Q: What does r2SCAN+rVV10 give for NaSbSe2 in C2/c, monoclinic?
A: The field gradient Vzz (Na) is 0.48 ×10²¹ V/m², the field gradient's asymmetry (Na) is 0.12, the quadrupole coupling size (Na) is 1.21 MHz, the highest NQR line (Na) is 0.605 MHz, the field gradient Vzz (Sb) is -17.4 ×10²¹ V/m² and the field gradient's asymmetry (Sb) is 0.85.